{"compound": "HgZn2Se3", "space_group": "Imm2", "system": "temperature: 300, bands: hse06, carriers: holes, doping: 19", "method": "phonons at Γ and the response to a field (r2SCAN)", "zero-frequency dielectric constant ε(0) given to AMSET": 13.4, "effective PO phonon energy ħω_PO [meV]": 18}